When HfO2 [Pca21] is calculated with PET-OMat-S (machine-learned potential), the B$_0$ is 206 GPa. In the lab, HfO2 (PbCl2 type, Pnma) shows a bulk modulus of 340 GPa. We ran PET-OMat-S (machine-learned potential) on PdNi$_3$GeSi$_3$ [Pm, no. 6] and found that its B$_0$ is 149 GPa. We ran PET-OMAD-S (machine-learned potential) on TiRu [Pm-3m, no. 221] (constrained to the ZrRu lattice) and found that its B$_0$ is 106 GPa. When TaVC$_2$ [P4/mmm, no. 123] (constrained to the TaNbC$_2$ lattice) is calculated with PBE, the B$_0$ is 212 GPa.